DFT-LDA predicts that perovskite SrTiO<sub>3</sub> with 1 Sr replaced by Cd in a supercell of 8 formula units (stress-free, space group P-4m2, pseudocubic axes a ≤ b ≤ c) (remark: the same calculation in r2SCAN+rVV10 missed its lab check; functionals disagree on whether it's polar; omits the quantum motion that keeps real SrTiO3 non-polar) has an a-axis soft-mode frequency of 45 cm^-1, a soft-mode frequency along the b axis of 45 cm^-1, a soft-mode frequency along the c axis of 77 cm^-1, a soft-mode dielectric strength normalised to the sum over all polar phonons (E ∥ a) of 0.95, a ratio of the soft-mode dielectric strength to the ionic permittivity along b of 0.95 and a proportion of the ionic dielectric response along c arising from the soft phonon of 0.60.

GGA-PBEsol gives Al-substituted rutile TiO<sub>2</sub> (8-f.u. supercell, 2 Al_Ti, 1 oxygen vacancy) (lowest arrangement found, (100) film at -1% biaxial strain, space group P1, the ideal rutile cell's axes) (remark: the same calculation in r2SCAN+rVV10 missed its lab check; r2SCAN+rVV10 missed a lab check of how strain shifts anatase's soft mode; undoped rutile TiO2 comes out much too soft) an a-axis soft-mode frequency of 260 cm^-1, a soft-mode frequency along the b axis of 267 cm^-1, a soft-mode frequency along the c axis of 129 cm^-1, a soft-mode dielectric strength normalised to the sum over all polar phonons (E ∥ a) of 0.11, a ratio of the soft-mode dielectric strength to the ionic permittivity along b of 0.11 and a proportion of the ionic dielectric response along c arising from the soft phonon of 0.21.

DFT-LDA gives SrZrO<sub>3</sub> perovskite ((001) film at +2% biaxial strain, space group Pnma, pseudocubic axes a ≤ b) (remark: the same calculation in r2SCAN+rVV10 missed its lab check; r2SCAN+rVV10 missed a lab check of how strain shifts anatase's soft mode) an a-axis soft-mode frequency of 129 cm^-1, a soft-mode frequency along the b axis of 129 cm^-1, a soft-mode frequency along the c axis of 113 cm^-1, a soft-mode dielectric strength normalised to the sum over all polar phonons (E ∥ a) of 0.29, a ratio of the soft-mode dielectric strength to the ionic permittivity along b of 0.29 and a proportion of the ionic dielectric response along c arising from the soft phonon of 0.13.

GGA-PBEsol gives a (001) superlattice of rutile TiO2 and HfO2 (3 and 3 cation planes in turn, stress-free, space group Pm, the ideal rutile cell's axes a ≤ b) (remark: the same calculation in r2SCAN+rVV10 missed its lab check; functionals give different space groups; the cell is polar, so this may be a frozen ferroelectric's response; undoped rutile TiO2 comes out much too soft) an a-axis soft-mode frequency of 72 cm^-1, a soft-mode frequency along the b axis of 82 cm^-1, a soft-mode frequency along the c axis of 90 cm^-1, a soft-mode dielectric strength normalised to the sum over all polar phonons (E ∥ a) of 0.20, a ratio of the soft-mode dielectric strength to the ionic permittivity along b of 0.15 and a proportion of the ionic dielectric response along c arising from the soft phonon of 0.20.

DFT-LDA predicts that rutile TiO2 with 2 Al for Ti and 1 O vacancy in 16 formula units (lowest arrangement found, (100) film at +1% biaxial strain, space group P1, the ideal rutile cell's axes) (remark: the same calculation in r2SCAN+rVV10 missed its lab check; the rutile cell can't hold a distortion that may lower it; the cell is polar, so this may be a frozen ferroelectric's response; r2SCAN+rVV10 missed a lab check of how strain shifts anatase's soft mode; undoped rutile TiO2 comes out much too soft) has an a-axis soft-mode frequency of 80 cm^-1, a soft-mode frequency along the b axis of 80 cm^-1, a soft-mode frequency along the c axis of 43 cm^-1, a soft-mode dielectric strength normalised to the sum over all polar phonons (E ∥ a) of 0.38, a ratio of the soft-mode dielectric strength to the ionic permittivity along b of 0.45 and a proportion of the ionic dielectric response along c arising from the soft phonon of 0.92.

r2SCAN+rVV10 gives a superlattice of alternating (111) layers of perovskite SrTiO<sub>3</sub> and SrSnO<sub>3</sub> (3 and 1 cation planes in turn, stress-free, space group C2/m, pseudocubic axes a ≤ b ≤ c) (remark: this method missed its lab check; omits the quantum motion that keeps real SrTiO3 non-polar) an a-axis soft-mode frequency of 108 cm^-1, a soft-mode frequency along the b axis of 90 cm^-1, a soft-mode frequency along the c axis of 90 cm^-1, a soft-mode dielectric strength normalised to the sum over all polar phonons (E ∥ a) of 0.11, a ratio of the soft-mode dielectric strength to the ionic permittivity along b of 0.46 and a proportion of the ionic dielectric response along c arising from the soft phonon of 0.46.

DFT-LDA predicts that (In, Mo) co-doped rutile TiO<sub>2</sub> with 2 In and 1 Mo on Ti sites in 8 formula units (lowest arrangement found, stress-free, space group Imm2, the ideal rutile cell's axes a ≤ b) (remark: the same calculation in r2SCAN+rVV10 missed its lab check; the cell is polar, so this may be a frozen ferroelectric's response; undoped rutile TiO2 comes out much too soft) has an a-axis soft-mode frequency of 83 cm^-1, a soft-mode frequency along the b axis of 83 cm^-1, a soft-mode frequency along the c axis of 72 cm^-1, a soft-mode dielectric strength normalised to the sum over all polar phonons (E ∥ a) of 0.36, a ratio of the soft-mode dielectric strength to the ionic permittivity along b of 0.36 and a proportion of the ionic dielectric response along c arising from the soft phonon of 0.31.

GGA-PBEsol gives anatase TiO<sub>2</sub> with 3 Ti replaced by Ce in a supercell of 8 formula units (one quasi-random cell, stress-free, space group P1, the ideal anatase cell's axes a ≤ b) (remark: the same calculation in r2SCAN+rVV10 missed its lab check; the anatase cell is probably only metastable; the anatase cell is partly reconstructed; functionals give different forms of the anatase cell; functionals disagree on how polar it is) an a-axis soft-mode frequency of 410 cm^-1, a soft-mode frequency along the b axis of 418 cm^-1, a soft-mode frequency along the c axis of 143 cm^-1, a soft-mode dielectric strength normalised to the sum over all polar phonons (E ∥ a) of 0.14, a ratio of the soft-mode dielectric strength to the ionic permittivity along b of 0.17 and a proportion of the ionic dielectric response along c arising from the soft phonon of 0.11.

DFT-LDA predicts that TiO<sub>2</sub> (anatase) ((001) film at -1% biaxial strain, space group I41/amd, the ideal anatase cell's axes a ≤ b) (remark: the same calculation in r2SCAN+rVV10 missed its lab check; r2SCAN+rVV10 missed a lab check of how strain shifts anatase's soft mode) has an a-axis soft-mode frequency of 253 cm^-1, a soft-mode frequency along the b axis of 253 cm^-1, a soft-mode frequency along the c axis of 343 cm^-1, a soft-mode dielectric strength normalised to the sum over all polar phonons (E ∥ a) of 0.67, a ratio of the soft-mode dielectric strength to the ionic permittivity along b of 0.67 and a proportion of the ionic dielectric response along c arising from the soft phonon of 1.

r2SCAN+rVV10 predicts that Sc-substituted rutile TiO<sub>2</sub> (8-f.u. supercell, 2 Sc_Ti, 1 oxygen vacancy) (lowest arrangement found, (001) film at 0% biaxial strain, space group Imm2, the ideal rutile cell's axes a ≤ b) (remark: this method missed its lab check; r2SCAN+rVV10 missed a lab check of how strain shifts anatase's soft mode; undoped rutile TiO2 comes out much too soft) has an a-axis soft-mode frequency of 223 cm^-1, a soft-mode frequency along the b axis of 223 cm^-1, a soft-mode frequency along the c axis of 268 cm^-1, a soft-mode dielectric strength normalised to the sum over all polar phonons (E ∥ a) of 0.51, a ratio of the soft-mode dielectric strength to the ionic permittivity along b of 0.51 and a proportion of the ionic dielectric response along c arising from the soft phonon of 0.41.

GGA-PBEsol gives a TiO<sub>2</sub>/SnO<sub>2</sub> superlattice (anatase structure, (100) orientation) (1 and 1 cation planes in turn, stress-free, space group Pmma, the ideal anatase cell's axes) (remark: the same calculation in r2SCAN+rVV10 missed its lab check) an a-axis soft-mode frequency of 105 cm^-1, a soft-mode frequency along the b axis of 36 cm^-1, a soft-mode frequency along the c axis of 394 cm^-1, a soft-mode dielectric strength normalised to the sum over all polar phonons (E ∥ a) of 0.72, a ratio of the soft-mode dielectric strength to the ionic permittivity along b of 0.58 and a proportion of the ionic dielectric response along c arising from the soft phonon of 0.86.

GGA-PBEsol predicts that a rutile cell of 8 TiO<sub>2</sub> formula units with substitution of 2 Y for Ti and 2 F for O (lowest arrangement found, stress-free, space group P1, the ideal rutile cell's axes a ≤ b) (remark: the same calculation in r2SCAN+rVV10 missed its lab check; the rutile cell is partly reconstructed; undoped rutile TiO2 comes out much too soft) has an a-axis soft-mode frequency of 205 cm^-1, a soft-mode frequency along the b axis of 205 cm^-1, a soft-mode frequency along the c axis of 144 cm^-1, a soft-mode dielectric strength normalised to the sum over all polar phonons (E ∥ a) of 0.10, a ratio of the soft-mode dielectric strength to the ionic permittivity along b of 0.13 and a proportion of the ionic dielectric response along c arising from the soft phonon of 0.29.